DFT results

rhombohedral lanthanum aluminate (#167), In_La; r2SCAN; Q_Bader(In), q = 0 1.93 e; Q_Bader(In), q = -2 0.82 e